{"formula": "amorphous SiO2 with 4.1 OH/nm²", "case": "reaction Ru(tmm)(CO)3 → Ru(tmm)(CO)2* + CO (Ru(tmm)(CO)3 = tricarbonyl(trimethylenemethane)ruthenium) at a full inhibitor layer of pivalic acid (bound by tBuCOOH + OH* → C5H9O2* + H2O; 2.8 per nm²), A = 1.45 nm², P = 10 Pa", "xc": "transition-state theory on rev-vdW-DF2//r²SCAN+rVV10", "remark": "not checked against measurements; one patch of a glass that a learned potential made; the slab has a lower form; with estimated vibrations", "log10 of the surface reaction rate constant relative to the adsorbed state, k in s⁻¹, T = 250 °C": -14.0}